{"compound": "tetragonal AuGa2LaPt", "space_group": "P4/nmm", "method": "GGA-PBEsol", "arithmetic mean of the Voigt and Reuss shear moduli [GPa]": 27.25, "modulus of elasticity (Hill average) [GPa]": 75.98, "elastic stiffness coefficient c11 [GPa]": 169.4, "elastic stiffness coefficient c12 [GPa]": 72.65, "elastic stiffness coefficient c13 [GPa]": 108.1, "elastic stiffness coefficient c33 [GPa]": 163.3}
{"compound": "monoclinic HfS8Sn2Zr", "space_group": "C2/m", "system": "neutral S vacancy (V_S) (next to 1 Hf, 1 Sn and 1 Zr), 24-atom cell, chemical potentials of the pure elements", "method": "GGA-PBEsol", "formation enthalpy [eV]": 1.6}
{"compound": "monoclinic Al4GaInSb6", "space_group": "Pm", "method": "GW (G₀W₀@r2SCAN)", "theoretical widest DOS gap near the Fermi level EF [eV]": 1.386, "theoretical electronic gap between occupied and empty levels [eV]": 1.386}
{"compound": "orthorhombic Ag6Sn2Zn", "space_group": "Immm", "system": "neutral Zn-on-Ag antisite (Zn_Ag) (11-fold site), 27-atom cell, chemical potentials of the pure elements", "method": "DFT-LDA", "remark": "doubtful: it includes the strain energy of another functional's geometry", "formation enthalpy [eV]": 0.1}
{"compound": "hexagonal AsIn3P2", "space_group": "P6_3mc", "system": "(10-10) face, d_slab = 7.3 Å", "method": "HSE", "CBM depth below vacuum [eV]": 3.7}
{"compound": "HfZr3Nb", "space_group": "P-1", "method": "GGA-PBEsol", "remark": "without LO-TO splitting", "maximum zone-center phonon frequency (no LO-TO splitting) [cm⁻¹]": 173}
{"compound": "tetragonal GeSY", "space_group": "P4/nmm", "system": "(101) face, d_slab = 13.7 Å", "method": "DFT-LDA", "WF [eV]": 4.3}
{"compound": "VZn2CdGa3", "space_group": "C2/m", "method": "DFT-LDA", "bulk elastic modulus [GPa]": 113}
{"compound": "cubic AtK", "space_group": "Fm-3m", "system": "(110) face, d_slab = 12.7 Å", "method": "WC", "valence band maximum below the vacuum level [eV]": 5.1}
{"compound": "orthorhombic BiNi", "space_group": "Cmcm", "system": "(100) face, d_slab = 7.4 Å", "method": "r²SCAN", "surface energy [J/m^2]": 0.8}
{"compound": "rhombohedral AlAsSeZn", "space_group": "R3m", "system": "(11-20) face, d_slab = 6.0 Å", "method": "HSE", "CBM depth below vacuum [eV]": 4.2}
{"compound": "triclinic AsBe2Ge2PSb2", "space_group": "P1", "method": "MACE-MPA-0+D3(BJ) (machine-learned potential)", "speed of sound (shear waves, polycrystal) [km s⁻¹]": 2.579, "Debye temperature derived from elastic moduli [K]": 309.6}